Simulation summary

Within r2SCAN, Co₂AlSi (Fm-3m, cubic) is found to have a theoretical density of 6.65 g/cm^3, an energy above the convex hull of competing phases of -3 meV/atom, a cohesive energy (E_coh) of 4.95 eV per atom and a total density of states (TDOS) at E_F of 0.25 per eV per atom. Within phonons alone in PBEsol, at 300 K, ScBeSi (P-6m2) is found to have an electron MFP at 300 K of 10.2 nm. Zr (R-3m) (spin-orbit: if heavy) was studied in linear response in r2SCAN, where its electron-phonon interaction constant λ equals 1.15. In the lab, Zr (P63/mmc) shows an electron–phonon coupling constant of 0.41 (empirical value). Within AMSET without the carriers' screening of phonons (r2SCAN's bands fitted to HSE06's, with spin-orbit coupling), YScTe₃Se (P-1, triclinic) (temperature: 600, bands: hse06, carriers: electrons, doping: 19) is found to have an n-type carrier mobility at 600 K computed with AMSET of 36 cm2/V·s, an AMSET electron mobility along the second-best axis at 600 K of 1 cm2/V·s, a fraction of electron scattering due to polar phonons in the pure crystal at 600 K of 49 %, a polar optical phonon scattering rate of electrons in the pure crystal at 600 K of 101.6 per ps, an electron mobility at n = 10¹⁹ cm⁻³ and 600 K (AMSET) of 34 cm2/V·s and a σ (AMSET, n_e = 10¹⁹ cm⁻³, T = 600 K) of 54 S/cm. Within DD-RSH-CAM with spin-orbit coupling, NaNbO₂ (P6₃/mmc, hexagonal) is found to have a calculated band-gap energy of 2.48 eV. HgZn₂ (Cmcm, orthorhombic) was studied in r2SCAN+rVV10, where its V/N equals 17.5 Å^3/atom. alpha-AlF3 (R-3c) was studied in at 0 K, the Pockels tensor, where its largest linear electro-optic coefficient at constant strain equals 0.00 pm/V, its maximum clamped n³r/ε (ε along the applied field) equals 0.00 pm/V and its n³r^S in the optimum orientation equals 0.0 pm/V. Within r2SCANh, Ti2PoO6 (C2/c) is found to have a calculated minimum vertical gap between the valence and conduction bands of 3.95 eV, a calculated E_g (with SOC) of 3.36 eV, a theoretical density of 6.46 g/cm^3 and an energy above the convex hull of competing phases of 33 meV/atom.